DFT results

Cs4TlBr5 (I4, no. 79), under biaxial strain of -0.5% in the (001) plane by r2SCAN → static permittivity 7.3
AgHg2I5 (P1, no. 1) by AM05+U → hole mass (harmonic mean over directions) 1.250 m_e
Ba2MgS3 (Immm, no. 71) by GLLB-SC (remark: doubtful) → hole mass (harmonic mean over directions) 0.817 m_e
BaLaGa4 (P6/mmm, no. 191) by r2SCAN+D4 (remark: doubtful: it includes the strain energy of another functional's geometry) → energy of formation -0.69 eV per atom